First-principles data

r2SCAN+D3 predicts that W5Si3-type V<sub>5</sub>Si<sub>3</sub> has a site-resolved spin magnetic moment of V of 0.00 μ_B.
RPBE predicts that FeTe2O5Br in P21/c (remark: it relaxed far from the starting structure; in its own antiferromagnetic order) has a total magnetic moment per atom of 0.0 μB per atom.